Simulation summary

Formula  System  Method  Remark  Migration energy of the substitutional silver–rhodium vacancy complex along [-101] [eV]  Migration energy of the substitutional silver–rhodium vacancy complex along [1-21] [eV]
silver diffusion along the coincidence-site-lattice interface between rhodium (111) and titanium-terminated TiN(111)  16:13 surface unit cells, twist angle 13.9°, in-plane strain in TiN of -0.4% and -0.4%  GGA-PBEsol  the same calculation in r2SCAN missed its lab check; an idealized interface; metastable, as the host can rebuild around the defect  2.00  2.00